Compound; Space group; Case; Theory; Result; measured
Ca3MgO4; Pm-3m; -; r²SCAN; formation enthalpy -3.04 eV/atom; -
LBO (LiB3O5); Pna21; -; r²SCAN; "density ρ 2.48 g/cm3; formation energy with respect to competing phases -2 meV/atom; E_coh per atom 6.40 eV/atom"; density = 2.47 g/cm³ (298 K)
Zr2Al3Pb2C3; P63/mmc; no spin; r2SCAN+rVV10; theoretical band gap 0.00 eV; -
AgMnAsO4; Pnma; -; r2SCAN+U+rVV10; "G-modulus 36 GPa; tensile modulus 98 GPa"; -
Ta2Fe3Ge2; R3m; -; r²SCAN; formation enthalpy -0.14 eV/atom; -
Cu11Mg2BeInSn5Te20; I-4; -; r2SCAN+rVV10; total magnetic moment per atom 0.00 Bohr magnetons per atom; -
ReRu2Ir; Cmcm; -; r²SCAN; average vacancy-set energy 2.97 eV; -
MgHfB4; Immm; -; r²SCAN; formation enthalpy -0.57 eV/atom; -
ZrSe3; P21/m; -; r2SCAN+rVV10; total magnetic moment per atom 0.00 Bohr magnetons per atom; -
In2Cr2Ti4N5; P-3m1; -; r²SCAN; formation enthalpy -1.27 eV/atom; -
Ti4Al2C3; P-3m1; -; r²SCAN; volume per atom 12.7 Å^3/atom; -
VTcO3; R32; -; r2SCAN+U; theoretical min. direct gap 0.18 eV; -
RbLaTi2O6; Pm-3m; -; r2SCAN+rVV10; "density ρ 5.73 g/cm3; formation energy with respect to competing phases 12 meV/atom; E_coh per atom 6.56 eV/atom"; -
tin sesquiselenide (Sn2Se3); P21/m; -; r2SCAN+rVV10; formation enthalpy -0.42 eV/atom; -
NaHg2InS4; I-42m; -; r2SCAN+rVV10; "density ρ 5.35 g/cm3; formation energy with respect to competing phases 71 meV/atom; E_coh per atom 2.81 eV/atom"; -
TlBiO3; Pca21; -; r2SCAN+rVV10; total magnetic moment per atom 0.00 Bohr magnetons per atom; -
Hf5W3O19; C2; -; r²SCAN; volume per atom 12.0 Å^3/atom; -
CrNb4S4 (210) surface; I4/m; -; r²SCAN; γ_surf 0.95 J m⁻²; -
Ti5Mo2N7; P-3m1; -; r²SCAN; volume per atom 9.6 Å^3/atom; -
CdZnSn2N4; Pc; (210) surface; r2SCAN+rVV10; γ_surf 1.71 J m⁻²; -
Ag2MoO4; Fd-3m; face: (3 1 1); r2SCAN+rVV10; "γ_(311) for the most stable termination 0.80 J m⁻²; work function Φ of the (311) surface (lowest-energy termination) 4.76 eV"; -
AlV2O4; Pmma; -; r²SCAN; "G-modulus 90 GPa; tensile modulus 232 GPa"; -
KHf4Ta2N9; P-1; -; r²SCAN; volume per atom 15.6 Å^3/atom; -
Ti3Co4Ga; R-3m; -; r²SCAN; bulk modulus B 174 GPa; -
Sr11Ta3O18; P321; -; r²SCAN; "largest site-resolved magnetic moment 0.22 μ_B; saturation magnetization 0.00 T; energy by which FM order is favored over the best competing order -31 meV per magnetic atom"; -
Cu4Mg7GaAl4Se16; P-4; -; r²SCAN; total magnetic moment per atom 0.00 Bohr magnetons per atom; -
hafnium disulphide (HfS2); Fd-3m; -; r2SCAN+D4; E_f(V_S) at the surface 2.62 eV; -
Hf15IO32; P1; -; r²SCAN; formation enthalpy -3.54 eV/atom; -
In8AlAs9; I-4m2; -; r2SCAN+rVV10; "density ρ 5.44 g/cm3; formation energy with respect to competing phases 4 meV/atom; E_coh per atom 3.29 eV/atom"; -
Sc7Ta2N7; P4/nmm; -; r²SCAN; total magnetic moment per atom 0.00 Bohr magnetons per atom; -
TiTa6Fe6 (10-11) surface; R-3m; -; r²SCAN; γ_surf 2.85 J m⁻²; -
NaCa14B5N15; P4; -; r²SCAN; "G-modulus 29 GPa; tensile modulus 78 GPa"; -